crystal  system  method  remark  ¹⁷O quadrupole coupling C_Q (eQV_zz/h) [MHz]
amorphous form of InGaZnO4  O atom (bonded to 3 In and 1 Zn at 2.08 to 2.33 Å), defect-free, melt-quenched sample 3  LAK on r2SCAN geometries  such values missed their lab check; a learned potential made the glass  3.11